{"compound": "hexagonal MgCo₃B₂", "space_group": "P6₄22, No. 181", "method": "r2SCAN meta-GGA", "heat of formation [eV atom⁻¹]": -0.20}
{"compound": "orthorhombic K₂LiGaAs₂", "space_group": "Cmce, No. 64", "method": "r2SCAN meta-GGA", "heat of formation [eV atom⁻¹]": -0.72}
{"compound": "orthorhombic CaPdZn₃", "space_group": "Cmcm, No. 63", "method": "r2SCAN meta-GGA", "heat of formation [eV atom⁻¹]": -0.41}
{"compound": "triclinic BaSrYWO₆", "space_group": "P1̄, No. 2", "method": "r2SCAN+U", "heat of formation [eV atom⁻¹]": -3.14}
{"compound": "orthorhombic LaRhAl", "space_group": "Pnma, No. 62", "method": "r2SCAN meta-GGA", "heat of formation [eV atom⁻¹]": -0.86}
{"compound": "InZrSeS", "space_group": "R3m", "method": "r2SCAN meta-GGA", "heat of formation [eV atom⁻¹]": -1.21}
{"compound": "CsAuF3", "space_group": "C2/m", "method": "r2SCAN meta-GGA", "heat of formation [eV atom⁻¹]": -1.91}
{"compound": "monoclinic BaCdB₂O₅", "space_group": "C2, No. 5", "method": "r2SCAN meta-GGA", "heat of formation [eV atom⁻¹]": -2.51}